Computed values

Within DFT (r2SCAN), C2/m β-Ga$_2$O$_3$ with 4.17% Mo-for-Ga substitution (1.6×10²¹ dopants per cm³) (periodic neutral impurity centers, 6 O in the first coordination shell, pristine r2SCAN lattice vectors, non-SOC calculation) (remark: not checked against measurements; one dopant per cell can't show mixed charge states) is found to have a number of free carriers per dopant atom in the host bands of 0.00.